Simulation summary

According to r²SCAN, Pa2Sn4O9 in P1 has a magnetic moment of 0.00 μB/atom.
According to r²SCAN, GaMn₃ZrSc in P6₃mc has a magnetic moment of 0.00 μB/atom.
At the r2SCAN+U level, SrNiHf2O6 in P21 shows a magnetic moment of 0.00 μB/atom.
At the r²SCAN level, VNbSb₄ in Cm (remark: the magnetic order is undecided) shows a magnetic moment of 0.00 μB/atom.
According to r2SCAN+rVV10, Ti₃CTe in Imma has a magnetic moment of 0.00 μB/atom.
At the r²SCAN level, VTa₃ in Pmm2 (remark: the magnetic order is undecided) shows a magnetic moment of 0.01 μB/atom.
At the r2SCAN+rVV10 level, ordered NiTe₀.₅S₀.₅ in P4/nmm shows a magnetic moment of 0.00 μB/atom.
At the r2SCAN+U level, Fe₂OF₄ in Pmma shows a magnetic moment of 0.00 μB/atom.